First-principles data

DD-r2SCAN predicts that the Hf$_\text{Al}$-Mg$_\text{Al}$ associate in θ-Al$_{2}$O$_{3}$ (in its lowest form at each charge) (remark: the supercell may bias an open shell's anisotropy; not checked against measurements) has a slope of the formation energy with tensile biaxial strain in the (001) plane (charge -1, Fermi level at the valence band top) of -427 meV/% and a slope of the formation energy with tensile strain under uniaxial stress along [100] (charge -1, Fermi level at the valence band top) of -100 meV/%.

r2SCAN gives an O atom (bonded to 2 In and 1 Ga; 2.77 Å from the defect) at an O vacancy holding two H (charge +2; as one H on metal and a hydroxyl; the missing O was bonded to 2 In and 1 Ga; nearest metals Ga at 1.8 Å, In at 2.0 Å, In at 2.3 Å, In at 3.2 Å and In at 3.5 Å) in amorphous InGaZnO_x (In/Ga/Zn molar ratio 10/1/1) (remark: such values missed their lab check; a learned potential made the glass) a quadrupole coupling C_Q of ¹⁷O of 4.84 MHz and a field-gradient asymmetry η of 0.33.

binary-encounter-Bethe (BEB) theory on G0W0 levels//ωB97X-D3(BJ) gives gaseous InBr3(NHMe2) (name: tribromo(dimethylamine)indium) (remark: this method missed its lab check) a peak total electron-impact ionization cross section of 25.1 Å².

PBEsol on HSE06 geometries gives the O$_\text{N}$-O$_\text{N}$ associate in AlN (charge +1, spin 1/2, about Cs symmetry, nucleus: Al with 2 N at 1.88 to 1.91 Å and 2 O at 1.99 to 2.00 Å, with the most spin) (remark: this charge is never the stable one) a quadrupole coupling eQVzz/h of ²⁷Al of 12.1 MHz and a net spin on the atom (in its Voronoi cell) of 0.231 electrons.